Simulation summary

optB88-vdW//r²SCAN+rVV10 gives H2 adsorbed on a full inhibitor layer of (dimethylamino)trimethylsilane (bound by SiMe3(NMe2) + H* → SiC3H9* + C2H7N; 2.7 per nm²) on amorphous Al₂O₃ with 7.2×10¹⁴ OH/cm² (1.11 nm² cell) (remark: r2SCAN+rVV10 missed its lab check on layers' densities and losses; one patch of a glass that a learned potential made; the slab has a lower form) an E_ads of the molecule (negative = bound) of -0.17 eV.
LAK with a full core hole on r²SCAN geometries gives an O atom (neighbours In at 2.06 Å (which has 5 O), In at 2.12 Å (5 O), In at 2.14 Å (5 O); 2.24 Å from the defect) at an O vacancy (charge +2; the missing O was bonded to 4 In; nearest metals In at 2.3 Å, In at 2.3 Å, In at 2.5 Å, In at 2.6 Å and Ga at 3.7 Å) in amorphous In-Ga-Zn oxide (In:Ga:Zn = 4:1:1) (1 eV broadening, energy scale calibrated to ZnO's measured peak) (remark: not checked against measurements; a learned potential made the glass) a X-ray absorption cross-section σ at O K-edge peak 1 of 3 of 1.08 Mb, an O K-edge absorption cross section at the 2nd of 3 peaks of 0.70 Mb and an O K-edge absorption cross section at the 3rd of 3 peaks of 0.51 Mb.
DFT (LDA) gives the polar Pca2₁ phase of ZrO₂ with 6.25 cat.% Ge (stress-free, one quasi-random Zr30Ge2O64 cell, uniform polarization reversal with the polar and spacer layers swapping roles) (remark: not checked against measurements) a ferroelectric switching energy barrier of 14.6 meV per formula unit, a reaction energy of polarization switching, E_final − E_initial, without dopant rearrangement of 0.0 meV per formula unit and a ferroelectric polarization Ps along c, half of the total reversal 2P_s of 47.5 μC/cm².
r²SCAN on r²SCAN+rVV10 geometries gives intact adsorbed MoO2Cl2 on p(2×1)-O/Mo(110) (0.5 ML, threefold hollow) (coverage 0.89 per nm²) (remark: partly dissociated, with a bond stretched by over 18%) a work function after adsorption of 5.62 eV.
LC-ωPBE-D3(BJ)/SMD//B3LYP-D4 gives silicon–oxygen bond rupture by HF₂⁻ together with NH₄⁺ in water for the Si(CH₃)(OH)₂–OSiH₃ cluster representing a low-k organosilicate (3 further explicit waters, etchant at 1 mol/L, its parts already together, associative path) (remark: this method missed its lab check) a free energy of the pre-reaction complex with respect to the isolated reactants at 25 °C of 19.4 kJ mol⁻¹, a G(TS1) − G(separated reactants) for Si–F formation at 25 °C of 75.5 kJ mol⁻¹, a Gibbs free energy of the intermediate (adduct) relative to the separated reactants at 25 °C of 53.5 kJ mol⁻¹, a G(TS2) − G(separated reactants) for Si–O bond breaking with H transfer at 25 °C of 63.6 kJ mol⁻¹ and a relative Gibbs energy of the post-reaction complex (25 °C, separated reactants as zero) of 9.9 kJ mol⁻¹.
HSE06 on r²SCAN+rVV10 geometries predicts that rutile TiO2 with 1 Al for Ti and 1 Ta for Ti in 8 formula units (lowest arrangement found, (101) film clamped to the lattice of IrO2, space group P1) (remark: not checked against measurements; for one orientation of the dopants) has a computed band-gap energy of 3.61 eV.
r²SCAN+rVV10 predicts that a gain peak (mostly the O-H stretch of weakly hydrogen-bonded OH bonded to Si; the higher in wavenumber of 2 such) in the infrared difference spectrum (after less before, reacting groups only, field normal to the surface, 20 cm-1 line width) of the step Hf-O-H* + ZrCl4 → Hf-O-ZrCl3* + HCl (earlier: HfCl4 binds at O-H and loses Cl as HCl, then H2O replaces the grafted group's Cl with OH, releasing HCl (three times)) on α-cristobalite SiO₂(101) slab bearing 4.9 single silanols (≡Si-OH) per square nanometer of surface (1.6 nm² cell) (remark: such values missed their lab check in r2SCAN+rVV10; the product may have lower forms) has a harmonic wavenumber of 3695 cm-1.
rev-vdW-DF2 predicts that CH₃CHCH* ⟶ CH₂CHCH* + H* at the Si-terminated (011) facet of RhSi (MnP structure type, lattice constants b < a < c) (remark: not checked against measurements) has a reaction energy with each species adsorbed separately of -0.10 eV.
DFT-HSE06 predicts that Nb on W's site beside N on S's site in free-standing monolayer 2H-WS2 (remark: not checked against measurements) has an association energy (energy cost of separating the pair) for neutral defects of 0.36 eV.
DD-r²SCAN gives a chlorine interstitial defect complexed with a silicon vacancy in diamond cubic Si (Fd-3m) (net spin 0 μB at charge +1 and 1 μB at charge 0) (remark: may be a broken-symmetry spin state; such values missed their lab check) an emission FWHM at 0 K for electron capture in charge state +1 of 0.03 eV and a spectral width of the emission at T = 0 K (h⁺ capture, initial q = 0) of 0.08 eV.
rev-vdW-DF2//r²SCAN+rVV10 predicts that an inhibitor layer of benzoic acid (bound by PhCOOH → C7H5O2* + ½ H2) on clean (111) facet of Cu (1.48 nm² cell) (remark: r2SCAN+rVV10 missed its lab check on layers' densities and losses) has a mean reaction energy of the molecules added between 0 and 0.7 per nm² of -0.62 eV, a mean reaction energy of the molecules added between 0.7 and 1.3 per nm² of -0.78 eV, a mean reaction energy of the molecules added between 1.3 and 2 per nm² of -0.82 eV, a mean reaction energy of the molecules added between 2 and 2.7 per nm² of -0.90 eV, a mean reaction energy of the molecules added between 2.7 and 3.4 per nm² of -0.91 eV and a mean reaction energy of the molecules added between 3.4 and 4 per nm² of -1.12 eV.
r²SCAN with half a core hole gives the mean spectrum of 32 random O atoms in amorphous In-Ga-Zn-O (In:Ga:Zn = 5:1:6) (defect-free, 1 eV broadening, energy scale calibrated to ZnO's measured peak) (remark: not checked against measurements; a learned potential made the glass) an absorption cross-section at the only O K-edge peak of 0.94 Mb.
DFT (LDA) gives orthorhombic antipolar ZrO₂ (space group No. 61, Pbca) containing magnesium on 3.12% of its cation sites and charge-balancing oxygen vacancies on 1.56% of its O sites (clamped to the polar phase's (111) plane at -3% biaxial strain, in its own lowest orientation, one quasi-random Zr31MgO63 cell) (remark: not checked against measurements) a ΔE relative to the polar Pca2_1 film of -20.0 meV per formula unit.
HSE06 ΔSCF on r²SCAN+rVV10 geometries gives a C atom (in C12H30HfN3; bonded to 2 H, N and C; one of 6 alike) of the adsorbed product of the step N-H* + Hf(NEt2)4 → N-Hf(NEt2)3* + HNEt2 on β-Si3N4(0001) with 6.0 NH2 and 6.0 NH per nm² (coverage 0.67 per nm²) (remark: its lab check passed, but had no case like this; the product may have lower forms) a C 1s binding energy (referenced to the vacuum level of the adsorbate-free surface, calibrated to one measured line) of 289.43 eV.
DFT-HSE06 gives wurtzite-type Zn₀.₆₇Mg₀.₃₃O with beryllium substituted on 8.33% of the cation sites (stress-free, one quasi-random Zn28Mg16Be4O48 cell, single domain) (remark: the same calculation in r2SCAN+rVV10 missed its lab check) a d33 piezoelectric coefficient of 12.0 pm/V, a d31 piezoelectric coefficient of -5.4 pm/V, a d15 piezoelectric coefficient of -7.4 pm/V and a d33,f with in-plane substrate clamping, along c of 6.61 pm/V.
r²SCAN+rVV10 predicts that a neutral B atom on Si's site in hydrogen-terminated 4H-SiC(11-20) surface (1.07 nm² cell) (remark: this method missed its lab check; includes a rearrangement of the surface; may include the trapping of the dopant's carrier) has a segregation energy from the fifth atomic layer to the second atomic layer (negative if favourable) of -0.16 eV.